With PBE, we obtain for ordered Cs₀.₅Li₀.₅Br₀.₂₅Cl₀.₇₅ (No. 115) (remark: doubtful: the cell and its end members may not have kept one structure) an alloy formation enthalpy from the P4/nmm parent compounds CsLiBr₂ and CsLiCl₂ of 8.036 meV per atom.